DFT results

Crystal & Symmetry & Method & Reflectance (450 nm) [%] & Reflectance (550 nm) [%] & Reflectance (633 nm) [%] & Reflectance (650 nm) [%] \\
\hline
Y2AgAl & P4/mmm & r²SCAN & 44 & 49 & 52 & 52 \\